Within HSE06, the beryllium zinc sulfide BeZnS$_2$ [Pna2$_1$] is found to have an a of 6.246 Å, a b-axis length of 7.272 Å, a length of lattice vector c of 5.954 Å, a mass per unit volume of 3.402 g/cc, an average distance from each atom to its closest neighbor of 2.164 Å and a smallest interatomic separation of 2.102 Å.